Within PET-OMAD-S (machine-learned potential), Ge9Sn2Si (Cm, no. 8) is found to have an average volume per atom of 24.3 Å3/atom.
Li2MgC2O6 (R-3, no. 148) was studied in DFT (r2SCAN) (remark: doubtful: it includes the strain energy of another functional's geometry), where its formation energy equals -2.09 eV/atom.